{"formula": "CuLi3At4", "sg": "I-42m", "xc": "r2SCAN+rVV10", "electron effective mass [m0]": 0.23}
{"formula": "AgB2AsO6", "sg": "C2/c", "xc": "r2SCAN+rVV10", "electron effective mass [m0]": 0.69}
{"formula": "ordered K0.5Li0.5GaBr4", "sg": "R-3", "xc": "r2SCAN+rVV10", "electron effective mass [m0]": 0.51}
{"formula": "C11H15N5O6", "sg": "P21", "xc": "r2SCAN+rVV10", "electron effective mass [m0]": 13.00}
{"formula": "C7H3F3O2", "sg": "P21/c", "xc": "r2SCAN+rVV10", "electron effective mass [m0]": 5.00}
{"formula": "Am3Cr4LuO12", "sg": "Pm", "xc": "r2SCAN+U", "electron effective mass [m0]": 10.00}
{"formula": "Cs3LuSb2O6", "sg": "P-3m1", "xc": "r²SCAN", "electron effective mass [m0]": 1.40}
{"formula": "Th2Se5", "sg": "Pbcn", "xc": "r²SCAN", "electron effective mass [m0]": 0.23}